Calculated properties

CdHg₄Te₅ [Imm2], (0 1 0)-oriented surface, 11.5 Å thick / r2SCAN / ionization potential (IP) 5.15 eV